DFT-PBEsol gives Mg2TiO4 (magnesium orthotitanate) (space group Imma) (-2.4% biaxial strain parallel to (010), zero out-of-plane strain) (remark: doubtful) a hole mass (harmonic mean over directions) of 2.004 m_e.
DFT-r2SCAN gives Mg2ZrSiO6 (space group R3) a density of 4.391 g/cm³, a mean distance to the nearest neighbour of 1.877 Å, a lattice constant a of 5.054 Å, a lattice constant c of 13.54 Å and a mean distance from the Si site to its 6 nearest neighbours of 1.818 Å.
PET-MAD-S 1.6+D3(BJ) (machine-learned potential) gives ordered Cd0.375Hg0.25Zn0.375S (space group P3m1) (remark: without LO-TO splitting) a top optical phonon of 340 cm-1.
DFT-PBEsol predicts that LiMnAu2 (space group Fm-3m) has an energy of formation of -0.23 eV/atom.
DFT-PBEsol predicts that V4MnIr5 (space group P4/mmm) has a density of states within about 0.2 eV of the Fermi level of 1.062 states/eV per atom, a spin polarisation near the Fermi level of 1.83 %, a largest spin moment on one atom of 1.080 μB, a magnetocrystalline anisotropy (positive for an easy axis) of 0.036 meV/atom, a magnetocrystalline anisotropy per volume (positive for an easy axis) of 0.435 MJ/m³ and an orbital moment of the most magnetic element of 0.017 μB.
DFT-r2SCAN predicts that NaSbTe2 (space group R3m) has an energy of formation of -0.52 eV/atom.
DFT-HSE06 gives LiNi2 (space group Imma) an energy of formation of -0.01 eV/atom.
MS1 gives Kr (krypton) (space group Fm-3m) (2 GPa) a computed smallest direct gap of 8.507 eV. When Kr (solid, Fm-3m) at ambient pressure is measured, the band gap is 11.6 eV (single crystal).
DFT-r2SCAN predicts that Sr2Cu2CdO2Se2 (space group I4/mmm) has a hole mass (harmonic mean over directions) of 0.610 m_e.
MACE-MPA-0 (machine-learned potential) predicts that Mn2P (dimanganese phosphide) (space group I4/mcm) has a shear modulus (Hill average) of 70.66 GPa, a Young's modulus (Hill average) of 185.8 GPa, an elastic constant C11 of 320.1 GPa, an elastic constant C12 of 146.8 GPa, an elastic constant C13 of 99.35 GPa and an elastic constant C33 of 216.1 GPa.
vdW-DF3-opt2 predicts that TiNi4Pt (space group F-43m) (at 10 GPa) has a volume of 11.5 Å³/atom.
DFT-PBEsol predicts that ordered Ba0.25Sr0.75Se0.25Te0.75 (space group Amm2) ((010)-plane biaxial strain: +1%) has a volume of 36.6 Å³/atom.
DFT-r2SCAN predicts that Ta2W2Co (space group I4/mmm) (remark: not the ground state) has a density of states within about 0.2 eV of the Fermi level of 0.473 states/eV per atom, a spin polarisation near the Fermi level of 45.38 %, a shear modulus (Hill average) of 106.0 GPa, a Young's modulus (Hill average) of 278.5 GPa, an elastic constant C11 of 392.7 GPa and an elastic constant C12 of 197.6 GPa.
DFT-PBEsol predicts that NiGe2 (space group I4/mmm) has a density of states within about 0.2 eV of the Fermi level of 0.574 states/eV per atom, a mean Fermi velocity of 5.577 10⁵ m/s and an energy relative to the C2/m structure of 266.7 meV/atom.
EDIP (force field) gives 27H-silicon carbide (uniaxially strained by -0.5% along [11-20]) an energy relative to the unstrained cell of 0.315 meV/atom and a uniaxial stress, positive in tension of -1.952 GPa.
DFT-PBEsol gives ScAl3N4 (space group R3m) (-2.25% biaxial strain in the (11-20) plane, other dimensions held) a hole mass (harmonic mean over directions) of 1.075 m_e, an energy relative to the unstrained cell of 16.99 meV/atom and a mean in-plane stress, positive in tension of -10.81 GPa.
DFT-PBEsol gives AgBC4As4 (space group P-43m) a mean electron mass of 1.64 m_e.
DFT-r2SCAN predicts that Ta4AuC2As (space group P-6m2) ((0001)-plane biaxial strain: -1.6%) (remark: doubtful: the average over energy may be far from the value at the Fermi level itself, and can even change the other way) has a density of states within about 0.2 eV of the Fermi level of 0.395 states/eV per atom.
HSE06+D3 gives C8H9NTe (space group P-1) a computed smallest direct gap of 2.545 eV.
PET-MAD-S 1.6 (machine-learned potential) gives Zr4PbCdC2 (space group P-6m2) a bulk modulus of 99 GPa.
HSE06+D3 predicts that CO2 (carbon dioxide) (space group P4_2/mnm) has a computed band gap of 8.32 eV.
evGW0@r2SCAN predicts that InAl7As7Bi (space group Cm) has a computed smallest direct gap of 1.385 eV.
DFT-PBEsol predicts that LiY2RuO6 (space group C2/m) has a volume of 11.2 Å³/atom.
DFT-HSE06 gives La2Ni4AuSi3 (space group P-4m2) a density of states within about 0.2 eV of the Fermi level of 0.476 states/eV per atom.